crystal	space group	system	theory	remark	result
hydrolytic cleavage of the yttrium–oxygen bond of the Y2O3 model compound Y(OH)F(H2O)-OY(OH)2(H2O) by H2O in an aqueous medium	-	+3 explicit H2O, pure H2O, hydrolysis	LC-ωPBE-D3(BJ)/SMD//B3LYP-D4	this method missed its lab check; the change with temperature is unreliable; the metal has fewer neighbors than in many solids, so may react far more easily than its film; the metal may hold too few waters; ωB97M-V's barriers on metals are below measured ones; forms with a further bridge, which can be much lower, were left out	log10 of the Eyring rate per bond in s⁻¹ (80 °C, in pure water) 6.3; log10 of the Eyring rate per bond in s⁻¹ (160 °C, in pure water) 7.2
a-In–Ga–Zn–O with cation ratio In:Ga:Zn = 5:1:6	-	O atom (neighbours Zn at 1.96 Å (which has 4 O), Zn at 1.99 Å (4 O), In at 2.05 Å (5 O); 3.53 Å from the defect) at an O vacancy (charge 0; the missing O was bonded to 2 In and 1 Ga; nearest metals Ga at 1.5 Å, In at 1.8 Å, Zn at 3.2 Å, In at 3.3 Å and Zn at 3.4 Å), 1 eV line broadening, absolute energy scale set by the measured peak of ZnO	LAK with a full core hole on r²SCAN geometries	such values missed their lab check; a learned potential made the glass; includes a lasting rearrangement of the glass	onset of the O K-edge absorption (where the cross-section reaches 0.25 Mb) 531.02 eV; centroid of the O K-edge absorption (over 528 to 548 eV) 538.24 eV; peak energy of the O K-edge absorption (1st of 4 peaks) 533.6 eV; peak energy of the O K-edge absorption (2nd of 4 peaks) 535.5 eV; peak energy of the O K-edge absorption (3rd of 4 peaks) 540.0 eV; peak energy of the O K-edge absorption (4th of 4 peaks) 544.7 eV
tetragonal Hf0.5Zr0.5O2 in P42/nmc with non-compensating O vacancies at 6.25% of the O sites	-	fully relaxed, single Hf16Zr16O60 SQS	r²SCAN	not checked against measurements	theoretical band gap (counting any defect levels) 0.97 eV
elementary step (CH3)3CNH2* → (CH3)3CNH* + H* on β-Mo2N(001) (Mo/N termination)	-	-	harmonic transition-state theory on rev-vdW-DF2	this method missed its lab check on barriers	log10 of the forward rate constant in s⁻¹ (200 °C) 3.9; log10 of the forward rate constant in s⁻¹ (300 °C) 5.4; log10 of the forward rate constant in s⁻¹ (400 °C) 6.5; log10 of the backward rate constant in s⁻¹ (300 °C, per site at unit coverages) 2.3; log10 of the reaction probability per collision from the gas (300 °C) 0.0
the reaction Rh(MeCp)(chd)* → Rh(chd)* + (MeCp)* on Rh(211)	-	chd: 1,3-cyclohexadiene	RPBE//rev-vdW-DF2	no saddle, as the path falls straight to the products	energy of the proposed path's top above the adsorbed reactant 0.03 eV; energy of the proposed path's top relative to the gas-phase reactant -0.04 eV
Si(100)-(2×1), with one F on each dimer atom	-	C atom (in C5H5N; bonded to H, N and C, and to Si of the surface) of reacted pyridine (inserted into a surface Si-Si bond), coverage 0.85 per nm²	r²SCAN on r²SCAN+rVV10 geometries	other products may be lower	Bader charge of C (ground state) -0.23 e; Bader charge of C (with the core hole, counting its charge) -1.02 e; adsorbate's gain of Bader electrons with the core hole (which overstates the charge transfer) 0.41
MoSi2	No. 139	free-standing (101) slab, 0.59 nm thick,, 6 atomic layers thick, terminated on each side by Si 0.99 Å above the next Mo plane before relaxation, ordered top-side F adsorption at 7.4×10¹⁴ atoms/cm², [010] transport at 300 K, resolved by projection onto atom-centered spheres	r²SCAN	-	share of the ballistic conductance (layer 6 from the top, Si) 10.6 %
TS1 of aqueous Si-N scission by OH⁻ (silicon nitride modeled as the cluster Si(NH2)2(OH)-NHSiH3)	-	1 further explicit water, etchant at 1 mol/L, associative path; at this point: Si-O forms	ωB97M-V/SMD//B3LYP-D4	-	Si-N Wiberg bond order (bond to the leaving group) 0.72; intrinsic atomic orbital charge on the central Si 1.75 e; intrinsic atomic orbital charge on the leaving N -1.20 e; Si-O Wiberg bond order (forming bond) 0.20
HfO2 on (001)-oriented Si	-	O vacancy (charge +1; spin moment 1 μB; 0.9 Å into the amorphous HfO2 from the interface; nearest its centre are Si at 1.7 Å, Hf at 2.0 Å and O at 2.4 Å) in a stack	PBEsol on HSE06 geometries	atoms' shifts narrowly missed their lab check; one small model of the interface	initial-state O 1s binding-energy shift caused by the defect (one atom 3.7 Å from the defect's centre, the higher in value of 2 sorts there) 0.29 eV; initial-state Si 2p binding-energy shift caused by the defect (mean over 2 atoms 3.7 Å from the defect's centre) 0.15 eV; initial-state O 1s binding-energy shift caused by the defect (one atom 3.9 Å from the defect's centre) 0.04 eV; initial-state Hf 4f binding-energy shift caused by the defect (one atom 3.9 Å from the defect's centre) 0.09 eV
non-crystalline SiO2 with 4.1 surface OH per nm²	-	reaction O-H* + Si(nPr)Cl3 → O-SiCl3* + C3H8 (first ligand exchange), 1.45 nm² surface cell	transition-state theory on HSE06-D3(BJ)//r²SCAN+rVV10	r2SCAN+rVV10 missed its lab check on barriers; one patch of a glass that a learned potential made	log10 of the rate of crossing the barrier in s⁻¹ (from the gas at 1 Torr, per free site, 100 °C) -16.8; log10 of the rate of crossing the barrier in s⁻¹ (from the gas at 1 Torr, per free site, 200 °C) -13.5; log10 of the rate of crossing the barrier in s⁻¹ (from the gas at 1 Torr, per free site, 300 °C) -11.3; log10 of the rate of crossing the barrier in s⁻¹ (from the gas at 1 Torr, per free site, 400 °C) -9.7; log10 of the rate constant of crossing the barrier in s⁻¹ (from the adsorbed state, 100 °C) -15.5; log10 of the rate constant of crossing the barrier in s⁻¹ (from the adsorbed state, 200 °C) -9.7
Al(N(CH3)2)F2 on the Al/Ni-terminated NiAl(110) surface	-	-	rev-vdW-DF2	this method missed its lab check on binding energies	harmonic free energy of adsorption at 10 Pa (200 °C) -0.85 eV; harmonic free energy of adsorption at 10 Pa (300 °C) -0.56 eV; harmonic free energy of adsorption at 10 Pa (400 °C) -0.28 eV
interstitial F in amorphous In-Zn oxide (In:Zn = 1:1)	-	at a site where it rests at charge -1 as a fluoride ion, with F bonded to Zn at 2.04 Å, Zn at 2.09 Å, In at 2.16 Å, Fermi level at the conduction band minimum, against ½F2	HISS	a learned potential made the glass; not checked against measurements; one site in one model; includes a lasting rearrangement of the glass	formation energy (charge -1) -3.68 eV
Ni2SrP4	No. 70	crystal structure from r²SCAN, cell edges a, b, c in order of increasing length	LAK	-	mean Fermi velocity 3.99 ×10⁵ m/s
gas-phase reaction Ti(NHEt)(NMe2)3 → Ti(NMe2)3 + NHEt	-	-	ωB97M(2)//PBE0-D3(BJ)	not checked against measurements	bond dissociation enthalpy at 298 K 361.9 kJ/mol
In-substituted wurtzite AlN (8.33% cation-site substitution)	-	fully relaxed, single Al44In4N48 SQS	r²SCAN	the same calculation in r2SCAN+rVV10 missed its lab check	optical permittivity perpendicular to c 4.37; optical permittivity along c 4.56
adsorbed CH2CNCH2 on Si-terminated NiSi2(111)	-	-	optB88-vdW//rev-vdW-DF2	the same calculation in rev-vdW-DF2 missed its lab check	formation energy (against CH4(g), NH3(g) and H2(g)) 3.93 eV
hexagonal La2O3	No. 164	boron in an interstitial position (B_i)	r²SCAN with HSE06 band edges	a lower state may be missing; such peaks were too low in GaN	emission peak if radiative (hole capture at charge -1) 2.94 eV
an isolated pair of neutral Fe and Sb atoms	-	lowest electronic state found, head-on collision, by centre-of-mass energy	scalar-relativistic CCSD(T)	not checked against measurements	distance of closest approach (at 1 eV) 1.968 Å; distance of closest approach (at 3 eV) 1.839 Å; distance of closest approach (at 10 eV) 1.626 Å; distance of closest approach (at 300 eV) 0.860 Å
gaseous Nb(NMe2)3	-	name: tris(dimethylamido)niobium	binary-encounter-Bethe (BEB) theory on Hartree-Fock orbitals with an ωB97M-V threshold	not checked against measurements; Hartree-Fock's electronic state may differ from DFT's	total electron-impact ionization cross section at 50 eV 27.1 Å²; total electron-impact ionization cross section at 70 eV 28.8 Å²; total electron-impact ionization cross section at 100 eV 28.0 Å²; total electron-impact ionization cross section at 200 eV 22.3 Å²; total electron-impact ionization cross section at 500 eV 13.1 Å²; total electron-impact ionization cross section at 1000 eV 7.94 Å²
polar orthorhombic (Pca21) Hf0.5Zr0.5O2 with Lu on 3.12% of the cation sites and Ta on 3.12% of the cation sites	-	stress-free, one quasi-random Hf15Zr15LuTaO64 cell	r²SCAN+rVV10	-	mean static permittivity (at fixed strain) 23.0; static permittivity along the long axis a (at fixed strain) 20.2; static permittivity along b (at fixed strain) 25.0; static permittivity along the polar axis c (at fixed strain) 23.8
GaN(0001) with 3/4 ML of F (1 ML = one per top-layer Ga atom)	-	-	r²SCAN ΔSCF on r²SCAN+rVV10 geometries	its lab check passed, but had no case like this; the slab has an unscreened polarization field; its calibration, in a metal, may not carry over	core-level Ga 2p3/2 binding energy (interior line, about 6 Å deep, from the vacuum level, calibrated to one measured line) 1124.13 eV
entrance-channel complex of the gas-phase TiBr4 + N2H4 → Ti(NH2NH)Br3 + HBr protolysis	-	total electron spin 0	PBE0-D3(BJ)//ωB97X-D3(BJ)	not checked against measurements	enthalpy at 298 K relative to the separated reactants -80.2 kJ/mol
pristine Ru(0001)	-	reaction MoO2Cl2 → MoO2Cl* + Cl* at a full inhibitor layer of aniline (bound by aniline → C6H6N* + ½ H2; 1.9 per nm²), 1.57 nm² periodic slab, gas held at 10 Pa	transition-state theory on rev-vdW-DF2//r²SCAN+rVV10	not checked against measurements; an upper limit; with estimated vibrations	log10 of the net rate per site in s⁻¹, ignoring competing reactions (250 °C) 4.2; log10 of the net rate per site in s⁻¹, ignoring competing reactions (400 °C) 4.2; log10 of the net rate per site in s⁻¹, ignoring competing reactions (550 °C) 4.1
a-In–Ga–Zn–O with cation ratio In:Ga:Zn = 2:1:3	-	Zn atom (bonded to 4 O; 3.42 Å from the defect) at an O vacancy (charge 0; the missing O was bonded to 2 In, 1 Ga and 1 Zn; nearest metals Ga at 1.7 Å, In at 2.1 Å, In at 2.4 Å, Zn at 2.7 Å and Zn at 2.9 Å)	LAK on r²SCAN geometries	such values missed their lab check; a learned potential made the glass; it may ionize in a larger cell	quadrupole coupling C_Q of ⁶⁷Zn -12.7 MHz
bare TiSi2 (001) substrate (C54 phase)	-	surface Si atom (bonded to 2 Si and 4 Ti, and to Hf of the adsorbate; level with the adsorbate-free surface's top heavy atom) beside intact adsorbed HfCp(NMe2)3, adsorbed at an areal density of 0.64/nm²	r²SCAN+rVV10	the thin slab distorts; the surface is metastable, as it has a lower form; partly dissociated, with a bond stretched by over 18%	shortest bond length Si-Si 2.51 Å; longest bond length Si-Si 2.61 Å; shortest bond length Si-Ti 2.60 Å; longest bond length Si-Ti 2.78 Å; bond length Si-Hf (to the adsorbate) 2.78 Å
O-covered Ir(111) (0.25 ML, fcc sites, 2×2)	-	Si atom (in SiH; bonded to H, and to O and 3 Ir of the surface; one of 2 alike) of reacted Si2H6 (split into HOSi (with O from the slab, on Ir), 4 × H (on Ir) and SiH (on Ir and O)), adsorbed at an areal density of 0.98/nm²	r²SCAN+rVV10	other products may be lower	bond length Si-H 1.48 Å; bond length Si-O (to the surface) 1.68 Å; shortest bond length Si-Ir (to the surface) 2.36 Å; longest bond length Si-Ir (to the surface) 2.74 Å; height above the adsorbate-free surface's top heavy atom 0.7 Å
Mg-doped tetragonal (P42/nmc) Hf0.5Zr0.5O2 with Mg on 3.12% of cation sites and compensating vacancies on 1.56% of O sites	-	film constrained in plane to the (001) net of the polar phase, biaxially strained by 0%, own lowest-energy orientation, alloy modeled by one Zr16Hf15MgO63 SQS	r²SCAN	not checked against measurements	shortest edge of the pseudocubic cell 5.049 Å; middle edge of the pseudocubic cell 5.081 Å; longest edge of the pseudocubic cell 5.258 Å
interstitial Mo in amorphous Al2O3	-	+3 charge state, Fermi level at the middle of the gap, averaged over supercells using the most stable site in each	HSE06 on r²SCAN geometries	not checked against measurements; a learned potential made the glass; the glass settled further in some cells	solution energy (against a free Mo atom) -4.04 eV
bare W(110) as against amorphous SiO2 with 4.1 × 10¹⁴ OH/cm²	-	initial uptake of HfCl4 after the inhibitor 3-hexyne (100 Pa; a full layer wherever it stays), 10 Pa precursor partial pressure	transition-state theory on r²SCAN+rVV10 (no better than guessing on published processes)	this method missed its lab check on sticking probabilities; first steps on ideal surfaces, not a film's selectivity; one patch of a glass that a learned potential made; the limits are for a further step that takes 1 s or no time; the slab has a lower form; this approach missed its lab check on selectivity; uptake on W(110) may be too low	lower limit of log10 of the uptake rate on W(110) over that on SiO2 (150 °C) -27.2; lower limit of log10 of the uptake rate on W(110) over that on SiO2 (250 °C) -25.5; lower limit of log10 of the uptake rate on W(110) over that on SiO2 (350 °C) -24.2; upper limit of log10 of the uptake rate on W(110) over that on SiO2 (150 °C) -18.6; upper limit of log10 of the uptake rate on W(110) over that on SiO2 (250 °C) -16.0; upper limit of log10 of the uptake rate on W(110) over that on SiO2 (350 °C) -14.3
gas-phase dissociative ionization e⁻ + Co(CO)(NO)(SMe2) → Co(NO)(SMe2) + CO⁺ + 2 e⁻	-	-	PBE0-D3(BJ)//ωB97X-D3(BJ)	not checked against measurements	thermochemical threshold energy at 0 K 15.63 eV
SiO2/GaN system (polar GaN orientations)	-	Ga atom (bonded to 1 H at 1.74 Å and 4 N at 1.97 to 2.08 Å; bonded to the added H; 1.2 Å into the GaN from the interface at the N face (000-1) of GaN) at interstitial H (charge -1; 2.0 Å into the GaN from the interface at the N face (000-1) of GaN) in a stack	r²SCAN ΔSCF on HSE06 geometries	atoms' shifts narrowly missed their lab check; one small model of the interface	core-level Ga 2p binding-energy shift (relative to the same atom without the defect) -0.83 eV
gas-phase dissociative ionization e⁻ + SnMe(NH2)3 → Sn(NH2)3 + CH3⁺ + 2 e⁻	-	-	PBE0-D3(BJ)//ωB97X-D3(BJ)	not checked against measurements	thermochemical threshold energy at 0 K 12.65 eV